{"formula": "excess fluorine atom in a-Cu₅₀Ta₅₀", "case": "in one cell, at the highest saddle of the easiest endless path, with nearby atoms Cu 2.05, Ta 2.06, Cu 2.38 Å away", "xc": "DFT (r2SCAN)", "remark": "a learned potential made the glass", "imaginary vibrational frequency of F in the fixed host (lowest of three modes) [cm⁻¹]": 119, "vibrational frequency of F in the fixed host (middle of three modes) [cm⁻¹]": 196, "vibrational frequency of F in the fixed host (highest of three modes) [cm⁻¹]": 398}